Computed values

NiPt3O8 [P-3m1] by TASK => computed band gap 0.89 eV
monoclinic WInOBr4 [C2/m], -4.5% biaxial strain in the (100) plane by rev-vdW-DF2 => computed band gap 0.00 eV
LiNbCoAl [F-43m] by DFT-HSE06 => computed band gap 0.98 eV
Sr12Si3GeO4 [Pm], -3% uniaxial strain along [001] by CAM-B3LYP => computed band gap 3.04 eV
triclinic AlGa4NP4 [P1], -2.4% biaxial strain in the (001) plane, other dimensions held by vdW-DF => computed band gap 1.69 eV
TaMoSi2C4 [P3m1] by PBEsol+DMFT => computed band gap 0.00 eV
trigonal IrCo5Ni4 [P3m1] by r²SCAN-L => computed band gap 0.00 eV
tetragonal Ta4Pd [I4/m], at 5 GPa by DFT-PBEsol => computed band gap 0.00 eV